Calculated properties

At the r²SCAN level, wurtzite AlSb ((0001) plane strained biaxially by -0.75%) shows a strain normal to the (0001) plane of 0.326 %.

According to r²SCAN+D3(BJ), Mo1 S3 Ta1 Te1 (space group P3m1) ((0001) plane strained biaxially by -1%) has a strain normal to the (0001) plane of 0.383 %.

At the HSE06 level, the cadmium mercury zinc sulfide Cd2Hg2ZnS5 (space group R3m) ((0001) plane strained biaxially by +1.5%) shows a strain normal to the (0001) plane of -1.198 %.

At the r²SCAN level, ZnAlAsSe (space group R3m) (-1.5% biaxial strain in the (0001) plane) shows a strain normal to the (0001) plane of 0.834 %.

At the r²SCAN level, the zinc selenide ZnSe (space group P3m1) ((0001) plane strained biaxially by +1%) shows a strain normal to the (0001) plane of -0.592 %.

At the r²SCAN level, the Ti-Hf-Al compound Ti6HfAl (space group P-6m2) ((0001) plane strained biaxially by +0.5%) shows a strain normal to the (0001) plane of -0.325 %.

According to r²SCAN, ScAl3N4 (space group R3m) (+1.5% biaxial strain in the (0001) plane) has a strain normal to the (0001) plane of -0.635 %.

At the r²SCAN level, In3Ga2As5 (space group R3m) (-1.5% biaxial strain in the (0001) plane) shows a strain normal to the (0001) plane of 0.806 %.

According to r²SCAN, Cd1 Cl6 K1 Sb1 (space group P312) ((0001) plane strained biaxially by -3%) has a strain normal to the (0001) plane of 5.185 %.

At the HSE06 level, Cd7 Mg1 S1 Se7 (space group P3m1) ((0001) plane strained biaxially by -1.5%) shows a strain normal to the (0001) plane of 1.298 %.

According to HSE06+D3, S2 Sb2 Se1 (space group R-3m) ((0001) plane strained biaxially by -2.25%) has a strain normal to the (0001) plane of 1.959 %.

At the r²SCAN level, the molybdenum boride MoB3 (space group R-3m) ((0001) plane strained biaxially by +1.6%) shows a strain normal to the (0001) plane of -1.125 %.

According to r²SCAN, the titanium selenide Ti2Se (space group P63/mmc) ((0001) plane strained biaxially by -3.6%) has a strain normal to the (0001) plane of 2.153 %.

According to r²SCAN, Cd4Zn3S5Te2 (space group R3m) (-0.5% biaxial strain in the (0001) plane) has a strain normal to the (0001) plane of 0.346 %.

According to r²SCAN+D3(BJ), Ga4Se3S (space group P63mc) (-2.4% biaxial strain in the (0001) plane) has a strain normal to the (0001) plane of 1.305 %.

According to r²SCAN, Ge4 S1 Se1 Te2 (space group R3m) ((0001) plane strained biaxially by -0.5%) has a strain normal to the (0001) plane of 0.763 %.

At the r²SCAN level, the gallium aluminum arsenide GaAlAs2 (space group P3m1) ((0001) plane strained biaxially by +1%) shows a strain normal to the (0001) plane of -0.376 %.

According to r²SCAN+D3(BJ), the indium telluride InTe (space group R3m) ((0001) plane strained biaxially by -1.5%) has a strain normal to the (0001) plane of 1.105 %.

According to HSE06, MnSiO3 (space group R-3) (+0.8% biaxial strain in the (0001) plane) has a strain normal to the (0001) plane of -0.510 %.

At the r²SCAN level, the barium iridium palladium oxide BaIrPdO6 (space group P312) ((0001) plane strained biaxially by -1.6%) shows a strain normal to the (0001) plane of 1.804 %.

At the r²SCAN+rVV10 level, 2H-WTe2 (space group P63/mmc) ((0001) plane strained biaxially by +2.4%) shows a strain normal to the (0001) plane of -1.179 %.

According to r²SCAN, the cesium yttrium tin chloride CsYSnCl6 (space group P312) ((0001) plane strained biaxially by -0.75%) has a strain normal to the (0001) plane of 1.321 %.

According to r²SCAN, the Au-Zn compound AuZn5 (space group P-62m) ((0001) plane strained biaxially by -1%) has a strain normal to the (0001) plane of 0.928 %.

At the r²SCAN level, Ge7 Si3 (space group R3m) ((0001) plane strained biaxially by -2%) shows a strain normal to the (0001) plane of 0.732 %.